Calculated properties

- amorphous Ga-Zn oxide (Ga:Zn = 5:1), Ga atom (bonded to 4 O; 3.93 Å from the defect) at interstitial H (charge -1; as H on metal; nearest metals Zn at 1.6 Å, Ga at 1.8 Å, Ga at 2.7 Å, Ga at 2.8 Å and Ga at 2.8 Å): r2SCAN meta-GGA (remark: not checked against measurements; a learned potential made the glass; usually not the lowest form at this charge; without the cell's charged background, about 0.2 eV higher per unit of positive charge; with the core hole its sign may differ) Ga 1s BE shift (initial state only) vs. mean Ga BE of the defect-free film 0.40 eV, Ga 1s binding energy shift without final-state effects, relative to the same atom in the absence of the defect 0.04 eV
- amorphous indium gallium oxide with an atomic In:Ga ratio of 1:2, Ga atom (neighbours O at 1.85, 1.96, 2.03 and 2.04 Å; H at 1.75 Å; nearest metal Ga at 2.94 Å; 1.75 Å from the defect) at an O vacancy holding two H (charge +2; as one H on metal and a hydroxyl; the missing O was bonded to 1 In and 2 Ga; nearest metals Ga at 1.9 Å, In at 2.2 Å, Ga at 2.5 Å, Ga at 2.8 Å and Ga at 3.6 Å): r2SCAN meta-GGA (remark: not checked against measurements; a learned potential made the glass; without the cell's charged background, about 0.2 eV higher per unit of positive charge; with the core hole its sign may differ) Ga 1s BE shift (initial state only) vs. mean Ga BE of the defect-free film 0.46 eV, Ga 1s binding energy shift without final-state effects, relative to the same atom in the absence of the defect 0.43 eV
- amorphous gallium zinc oxide with an atomic Ga:Zn ratio of 1:2, Ga atom (with a share of the trapped electrons; neighbours O at 1.89, 2.01 and 2.04 Å; nearest metal Zn at 2.61 Å; 1.65 Å from the defect) at an O vacancy holding one H (charge -1; as H on metal; the missing O was bonded to 1 Ga and 3 Zn; nearest metals Ga at 1.7 Å, Zn at 1.9 Å, Zn at 2.1 Å, Zn at 2.3 Å and Ga at 3.5 Å): r2SCAN meta-GGA (remark: not checked against measurements; a learned potential made the glass; metals trap two of the electrons, and in HSE06 such forms are almost never as stable as charge +1; without the cell's charged background, about 0.2 eV higher per unit of positive charge; with the core hole its sign may differ) Ga 1s BE shift (initial state only) vs. mean Ga BE of the defect-free film 0.07 eV, Ga 1s binding energy shift without final-state effects, relative to the same atom in the absence of the defect -0.44 eV
- amorphous 3:2:1 indium-gallium-zinc oxide, Ga atom (bonded to 4 O; to 5 O without the defect; 3.62 Å from the defect) at interstitial H (charge -1; as H on metal; nearest metals Ga at 1.7 Å, Zn at 1.7 Å, Ga at 2.4 Å, In at 2.9 Å and In at 2.9 Å): r2SCAN meta-GGA (remark: not checked against measurements; a learned potential made the glass; usually not the lowest form at this charge; without the cell's charged background, about 0.2 eV higher per unit of positive charge; with the core hole its sign may differ) Ga 1s BE shift (initial state only) vs. mean Ga BE of the defect-free film -0.14 eV, Ga 1s binding energy shift without final-state effects, relative to the same atom in the absence of the defect -0.04 eV
- amorphous In-Ga-Zn oxide (In:Ga:Zn = 2:3:1), Ga atom (with a share of the trapped electrons; neighbours O at 1.91, 1.92 and 1.93 Å; nearest metal Ga at 2.47 Å; 2.02 Å from the defect) at an O vacancy (charge 0; the missing O was bonded to 2 Ga and 1 Zn; nearest metals Ga at 0.9 Å, Ga at 2.0 Å, Zn at 2.2 Å, Zn at 2.9 Å and Ga at 3.2 Å): r2SCAN meta-GGA (remark: not checked against measurements; a learned potential made the glass; includes a lasting rearrangement of the glass; with the core hole its sign may differ) Ga 1s BE shift (initial state only) vs. mean Ga BE of the defect-free film 0.20 eV, Ga 1s binding energy shift without final-state effects, relative to the same atom in the absence of the defect -0.03 eV
- amorphous gallium zinc oxide with an atomic Ga:Zn ratio of 2:1, Ga atom (bonded to 4 O; 3.40 Å from the defect) at an O vacancy holding one H (charge +1; as H on metal; the missing O was bonded to 2 Ga and 1 Zn; nearest metals Zn at 1.7 Å, Ga at 1.8 Å, Ga at 3.1 Å, Ga at 3.3 Å and Ga at 3.3 Å): r2SCAN meta-GGA (remark: not checked against measurements; a learned potential made the glass; without the cell's charged background, about 0.2 eV higher per unit of positive charge; with the core hole its sign may differ) Ga 1s BE shift (initial state only) vs. mean Ga BE of the defect-free film 0.36 eV, Ga 1s binding energy shift without final-state effects, relative to the same atom in the absence of the defect -0.04 eV
- amorphous 1:3:6 indium-gallium-zinc oxide, Ga atom (neighbours O at 1.79, 1.83, 1.89 and 1.93 Å; nearest metal Zn at 3.16 Å; 2.5 Å from the defect) at interstitial H (charge +1; as a hydroxyl; nearest metals Ga at 2.5 Å, Zn at 2.6 Å, In at 3.0 Å, Zn at 3.0 Å and Zn at 3.1 Å): r2SCAN meta-GGA (remark: not checked against measurements; a learned potential made the glass; without the cell's charged background, about 0.2 eV higher per unit of positive charge; with the core hole its sign may differ) Ga 1s BE shift (initial state only) vs. mean Ga BE of the defect-free film 0.37 eV, Ga 1s binding energy shift without final-state effects, relative to the same atom in the absence of the defect 0.48 eV
- amorphous gallium zinc oxide with an atomic Ga:Zn ratio of 1:5, Ga atom (bonded to 4 O; 3.27 Å from the defect) at an O vacancy holding two H (charge 0; as two H on metals; the missing O was bonded to 1 Ga and 3 Zn; nearest metals Ga at 1.8 Å, Zn at 2.0 Å, Zn at 2.7 Å, Zn at 2.8 Å and Zn at 3.1 Å): r2SCAN meta-GGA (remark: not checked against measurements; a learned potential made the glass; with the core hole its sign may differ) Ga 1s BE shift (initial state only) vs. mean Ga BE of the defect-free film 0.05 eV, Ga 1s binding energy shift without final-state effects, relative to the same atom in the absence of the defect 0.20 eV
- amorphous InGaZnO4 of low density (5.24 g/cm³), Ga atom (bonded to 4 O; 2.78 Å from the defect) at an O vacancy with one H 2.5 Å away (charge -1; as H on metal; the missing O was bonded to 2 In and 2 Zn; the metals nearest to the vacant site are In at 1.7 Å, Zn at 1.8 Å, In at 2.1 Å, Zn at 2.3 Å and Ga at 3.4 Å): r2SCAN meta-GGA (remark: not checked against measurements; a learned potential made the glass; it may ionize in a larger cell; metals trap two of the electrons, and in HSE06 such forms are almost never as stable as charge +1; without the cell's charged background, about 0.2 eV higher per unit of positive charge; with the core hole its sign may differ) Ga 1s BE shift (initial state only) vs. mean Ga BE of the defect-free film 0.02 eV, Ga 1s binding energy shift without final-state effects, relative to the same atom in the absence of the defect 0.11 eV
- amorphous indium gallium oxide with an atomic In:Ga ratio of 1:1, Ga atom (bonded to 5 O; 3.82 Å from the defect) at an O vacancy with one H 3.7 Å away (charge -1; as H on metal; the missing O was bonded to 1 In and 2 Ga; the metals nearest to the vacant site are In at 1.5 Å, In at 2.0 Å, In at 2.4 Å, In at 3.3 Å and Ga at 3.3 Å): r2SCAN meta-GGA (remark: not checked against measurements; a learned potential made the glass; it may ionize in a larger cell; metals trap two of the electrons, and in HSE06 such forms are almost never as stable as charge +1; without the cell's charged background, about 0.2 eV higher per unit of positive charge; with the core hole its sign may differ) Ga 1s BE shift (initial state only) vs. mean Ga BE of the defect-free film 0.46 eV, Ga 1s binding energy shift without final-state effects, relative to the same atom in the absence of the defect 0.03 eV
- amorphous 2:1:3 indium-gallium-zinc oxide, Ga atom (bonded to 4 O; 3.20 Å from the defect) at an O vacancy holding one H (charge +1; as H on metal; the missing O was bonded to 1 In, 1 Ga and 1 Zn; nearest metals Zn at 1.9 Å, In at 2.2 Å, In at 3.0 Å, Zn at 3.1 Å and Zn at 3.1 Å): r2SCAN meta-GGA (remark: not checked against measurements; a learned potential made the glass; includes a lasting rearrangement of the glass; without the cell's charged background, about 0.2 eV higher per unit of positive charge; with the core hole its sign may differ) Ga 1s BE shift (initial state only) vs. mean Ga BE of the defect-free film 0.05 eV, Ga 1s binding energy shift without final-state effects, relative to the same atom in the absence of the defect 0.26 eV
- amorphous In-Ga-Zn oxide (In:Ga:Zn = 1:4:1), Ga atom (bonded to 5 O; to 6 O without the defect; 2.48 Å from the defect) at an O vacancy (charge 0; the missing O was bonded to 3 Ga; nearest metals Ga at 1.5 Å, Ga at 1.7 Å, Ga at 2.5 Å, Ga at 3.3 Å and Ga at 3.5 Å): r2SCAN meta-GGA (remark: not checked against measurements; a learned potential made the glass; with the core hole its sign may differ) Ga 1s BE shift (initial state only) vs. mean Ga BE of the defect-free film 0.05 eV, Ga 1s binding energy shift without final-state effects, relative to the same atom in the absence of the defect 0.06 eV
- amorphous In-Ga oxide (In:Ga = 1:5), Ga atom (bonded to 4 O; to 5 O without the defect; 2.18 Å from the defect) at an O vacancy with two H 4.2 and 7.2 Å away (charge +2; as one H on metal and a hydroxyl; the missing O was bonded to 3 Ga; the metals nearest to the vacant site are Ga at 1.9 Å, Ga at 2.2 Å, Ga at 2.3 Å, Ga at 3.0 Å and Ga at 3.0 Å): r2SCAN meta-GGA (remark: not checked against measurements; a learned potential made the glass; without the cell's charged background, about 0.2 eV higher per unit of positive charge; with the core hole its sign may differ) Ga 1s BE shift (initial state only) vs. mean Ga BE of the defect-free film 0.28 eV, Ga 1s binding energy shift without final-state effects, relative to the same atom in the absence of the defect 0.33 eV
- amorphous gallium zinc oxide with an atomic Ga:Zn ratio of 1:1, Ga atom (bonded to 5 O; 3.46 Å from the defect) at an O vacancy (charge 0; the missing O was bonded to 2 Ga and 1 Zn; nearest metals Ga at 1.2 Å, Ga at 1.7 Å, Zn at 2.7 Å, Ga at 3.1 Å and Zn at 3.3 Å): r2SCAN meta-GGA (remark: not checked against measurements; a learned potential made the glass; with the core hole its sign may differ) Ga 1s BE shift (initial state only) vs. mean Ga BE of the defect-free film -0.15 eV, Ga 1s binding energy shift without final-state effects, relative to the same atom in the absence of the defect -0.23 eV
- amorphous 3:1:1 indium-gallium-zinc oxide, Ga atom (bonded to 4 O; 2.91 Å from the defect) at an O vacancy holding one H (charge +1; as H on metal; the missing O was bonded to 3 In and 1 Zn; nearest metals In at 2.1 Å, In at 2.2 Å, Zn at 2.2 Å, In at 2.4 Å and Ga at 2.9 Å): r2SCAN meta-GGA (remark: not checked against measurements; a learned potential made the glass; without the cell's charged background, about 0.2 eV higher per unit of positive charge; with the core hole its sign may differ) Ga 1s BE shift (initial state only) vs. mean Ga BE of the defect-free film -0.20 eV, Ga 1s binding energy shift without final-state effects, relative to the same atom in the absence of the defect 0.09 eV
- amorphous 1:2:1 indium-gallium-zinc oxide, Ga atom (bonded to 5 O; 3.74 Å from the defect) at an O vacancy with one H 2.3 Å away (charge -1; as H on metal; the missing O was bonded to 1 In, 2 Ga and 1 Zn; the metals nearest to the vacant site are Ga at 1.6 Å, In at 1.7 Å, Ga at 2.5 Å, Zn at 2.6 Å and In at 3.7 Å): r2SCAN meta-GGA (remark: not checked against measurements; a learned potential made the glass; metals trap two of the electrons, and in HSE06 such forms are almost never as stable as charge +1; without the cell's charged background, about 0.2 eV higher per unit of positive charge; with the core hole its sign may differ) Ga 1s BE shift (initial state only) vs. mean Ga BE of the defect-free film -0.02 eV, Ga 1s binding energy shift without final-state effects, relative to the same atom in the absence of the defect -0.20 eV
- amorphous In-Ga-Zn oxide (In:Ga:Zn = 10:1:1), Ga atom (neighbours O at 1.83, 1.85 and 1.87 Å; H at 1.64 Å; nearest metal Ga at 2.98 Å; 1.64 Å from the defect) at an O vacancy holding two H (charge +2; as one H on metal and a hydroxyl; the missing O was bonded to 2 Ga and 1 Zn; nearest metals Ga at 1.8 Å, Zn at 1.9 Å, Ga at 2.8 Å, Ga at 3.2 Å and In at 3.5 Å): r2SCAN meta-GGA (remark: not checked against measurements; a learned potential made the glass; without the cell's charged background, about 0.2 eV higher per unit of positive charge; with the core hole its sign may differ) Ga 1s BE shift (initial state only) vs. mean Ga BE of the defect-free film 0.15 eV, Ga 1s binding energy shift without final-state effects, relative to the same atom in the absence of the defect 0.23 eV
- amorphous Ga2O3 (a-Ga2O3), Ga atom (with a share of the trapped electrons; neighbours O at 1.91, 1.91 and 1.94 Å; nearest metal Ga at 2.45 Å; 1.66 Å from the defect) at an O vacancy holding one H (charge -1; as H on metal; the missing O was bonded to 3 Ga; nearest metals Ga at 1.5 Å, Ga at 1.7 Å, Ga at 2.0 Å, Ga at 3.1 Å and Ga at 3.3 Å): r2SCAN meta-GGA (remark: not checked against measurements; a learned potential made the glass; metals trap two of the electrons; without the cell's charged background, about 0.2 eV higher per unit of positive charge; with the core hole its sign may differ) Ga 1s BE shift (initial state only) vs. mean Ga BE of the defect-free film -0.30 eV, Ga 1s binding energy shift without final-state effects, relative to the same atom in the absence of the defect -0.15 eV
- amorphous 4:1:1 indium-gallium-zinc oxide, Ga atom (bonded to 4 O; 3.43 Å from the defect) at interstitial H (charge -1; as a hydroxyl; nearest metals Zn at 2.4 Å, In at 2.5 Å, Zn at 2.7 Å, In at 2.8 Å and In at 3.0 Å): r2SCAN meta-GGA (remark: not checked against measurements; a learned potential made the glass; it may ionize in a larger cell; metals trap two of the electrons, and in HSE06 such forms are almost never as stable as charge +1; without the cell's charged background, about 0.2 eV higher per unit of positive charge; with the core hole its sign may differ) Ga 1s BE shift (initial state only) vs. mean Ga BE of the defect-free film -0.31 eV, Ga 1s binding energy shift without final-state effects, relative to the same atom in the absence of the defect 0.04 eV
- amorphous indium gallium oxide with an atomic In:Ga ratio of 2:1, Ga atom (bonded to 5 O; 2.45 Å from the defect) at interstitial H (charge +1; as a hydroxyl; nearest metals In at 2.3 Å, Ga at 2.4 Å, Ga at 2.7 Å, In at 3.0 Å and In at 3.2 Å): r2SCAN meta-GGA (remark: not checked against measurements; a learned potential made the glass; without the cell's charged background, about 0.2 eV higher per unit of positive charge; with the core hole its sign may differ) Ga 1s BE shift (initial state only) vs. mean Ga BE of the defect-free film 0.06 eV, Ga 1s binding energy shift without final-state effects, relative to the same atom in the absence of the defect 0.14 eV
- amorphous 2:1:2 indium-gallium-zinc oxide, Ga atom (neighbours O at 1.83, 1.87 and 1.88 Å; H at 1.58 Å; nearest metal In at 3.04 Å; 1.58 Å from the defect) at an O vacancy holding one H (charge -1; as H on metal; the missing O was bonded to 1 Ga and 3 Zn; nearest metals Zn at 1.7 Å, Ga at 2.1 Å, Zn at 2.5 Å, Zn at 2.8 Å and In at 2.8 Å): r2SCAN meta-GGA (remark: not checked against measurements; a learned potential made the glass; it may ionize in a larger cell; metals trap two of the electrons, and in HSE06 such forms are almost never as stable as charge +1; without the cell's charged background, about 0.2 eV higher per unit of positive charge; with the core hole its sign may differ) Ga 1s BE shift (initial state only) vs. mean Ga BE of the defect-free film -0.08 eV, Ga 1s binding energy shift without final-state effects, relative to the same atom in the absence of the defect 0.03 eV
- amorphous 1:3:2 indium-gallium-zinc oxide, Ga atom (bonded to 5 O; 3.86 Å from the defect) at an O vacancy (charge 0; the missing O was bonded to 1 In and 2 Ga; nearest metals Ga at 1.6 Å, Ga at 1.8 Å, In at 2.5 Å, Ga at 3.0 Å and Zn at 3.2 Å): r2SCAN meta-GGA (remark: not checked against measurements; a learned potential made the glass; with the core hole its sign may differ) Ga 1s BE shift (initial state only) vs. mean Ga BE of the defect-free film 0.21 eV, Ga 1s binding energy shift without final-state effects, relative to the same atom in the absence of the defect 0.16 eV